formula, symmetry, case, theory, formation energy [eV]
Nb2MoCN2, P3m1, "neutral C vacancy, 24-atom cell, from the pure elements", MACE-MPA-0 (machine-learned potential), 0.9
CaLaCo4 intermetallic, F-43m, "neutral calcium-on-cobalt antisite defect (Ca_Co), 24-atom cell, μ_i = μ_i(pure element)", PBEsol, 2.2